Computed values

Q: What does PBEsol+SOC give for Mo2MgS4 [Fd-3m]?
A: The mean density of states in a window of roughly ±0.4 eV centred on EF is 1.008 states/eV per atom.